Calculated properties

Ba₀.₅Ca₀.₅Hf₀.₂₅Sn₀.₇₅O₃/KNbO₃ interface (substrate: KNbO₃(001))
functional: a dielectric-dependent hybrid + SOC
remark: this method failed a lab check: barrier for electrons
band offset CBM(KNbO₃) − CBM(Ba₀.₅Ca₀.₅Hf₀.₂₅Sn₀.₇₅O₃): -1.77 eV

Ti₅Si₄(001) on top of BaSnO₃(100)
functional: r²SCAN+rVV10
remark: this method failed a lab check: work of separation
ideal work of separation (W_sep): 3.10 J/m2

TaO₂(100) on top of BaZnOS(010)
functional: r²SCAN+rVV10
remark: this method failed a lab check: work of separation
ideal work of separation (W_sep): 1.01 J/m2

P4/mmm MnPt(001) on I-42m Cu2ZnGeSe4(001)
functional: r²SCAN+rVV10
shortest distance across the interface: 2.55 Å
interface dipole: -0.247 eV

Ti₃Se₄(101̄0) on top of ScAl₃N₄(010) [wurtzite (11-20)]
functional: r²SCAN+rVV10
remark: this method failed a lab check: work of separation
ideal work of separation (W_sep): 1.30 J/m2

P-3m1 ThCu2P2(0001) on Fd-3m Ge(111)
functional: r²SCAN+rVV10
ideal work of separation (W_sep): 1.66 J/m2
shortest distance across the interface: 2.39 Å
interface dipole: -0.356 eV

P63mc CdS(11-20) on C2/c BiVO4(11-1)
functional: r²SCAN+rVV10 with HSE06 band edges
band offset VBM(CdS) − VBM(BiVO₄): 0.646 eV
band offset CBM(CdS) − CBM(BiVO₄): -0.301 eV

Zr-terminated orthorhombic perovskite-structured SrZrO₃(101)–Nb(110) interface
functional: r²SCAN+rVV10 with HSE06 band edges
n-type Schottky barrier: 1.38 eV